{"compound": "Fe1 Ga4 Mn4 Ni4 Ru3", "space_group": "P4̄3m", "method": "DFT-HSE06", "total magnetic moment per atom [μB/atom]": 1.26}